Computed values

- MoPt (space group Pmma), +3.6% shear strain between [010] and [001]: PBEsol+DMFT largest lasting moment of a d shell in the paramagnet 0.016 μB, largest instantaneous moment of a d shell 1.758 μB, mass enhancement of the quasiparticles 1.083
- Ni2PtCo (space group P4/mmm): PBEsol+DMFT largest lasting moment of a d shell in the paramagnet 1.479 μB, largest instantaneous moment of a d shell 1.849 μB, mass enhancement of the quasiparticles 2.952
- OTiY (space group P4/nmm): PBEsol+DMFT largest lasting moment of a d shell in the paramagnet 0.374 μB, largest instantaneous moment of a d shell 1.653 μB, mass enhancement of the quasiparticles 1.372
- GeMn5 (space group Cmmm): PBEsol+DMFT largest lasting moment of a d shell in the paramagnet 2.645 μB, largest instantaneous moment of a d shell 3.016 μB